First-principles data

With ωB97X-D3(BJ), we obtain for gaseous ZrCl2(OH)2 (name: dichlorodihydroxozirconium) a q_Hirshfeld(Zr) of 0.77 e, a charge on each chlorine atom by Hirshfeld partitioning of -0.22 e and a net Hirshfeld charge per coordinated OH group of -0.17 e. With ωB97X-D3(BJ), we obtain for gaseous Zr(OH)2⁺ (doublet, cation of: dihydroxozirconium) a q_Hirshfeld(Zr) of 1.17 e, a net Hirshfeld charge per coordinated OH group of -0.09 e, a Hirshfeld spin population on the Zr atom of 0.98 and a Hirshfeld spin density on each hydroxide ligand of 0.01. With ωB97X-D3(BJ), we obtain for gaseous ZrHCl (name: chlorohydridozirconium) a q_Hirshfeld(Zr) of 0.45 e, a q_Hirshfeld(H) of -0.21 e, a q_Hirshfeld(Cl) of -0.24 e, a Hirshfeld spin population on the Zr atom of 1.95, a Hirshfeld spin population on the H atom of 0.01 and a Hirshfeld spin population on the Cl atom of 0.04. Calculations on gaseous ZrCp(NMe2)2⁺ (singlet, cation of: (cyclopentadienyl)bis(dimethylamido)zirconium) with ωB97X-D3(BJ) yield a q_Hirshfeld(Zr) of 0.77 e, a Hirshfeld charge of the cyclopentadienyl ligand of 0.17 e, a Hirshfeld charge of the most electron-rich dimethylamido ligand of -0.01 e and a highest Hirshfeld charge on an NMe2 ligand of 0.07 e.